Compound, Space group, System, Method, Remark, Result
Zr2AlN MAX phase, -, -, WC, -, density of states within about 0.2 eV of the Fermi energy 0.388 states/eV per atom
cubic SrHfO3, Pm-3m, at 6 GPa, rSCAN, doubtful, hole effective mass (harmonic mean over directions) 1.221 m_e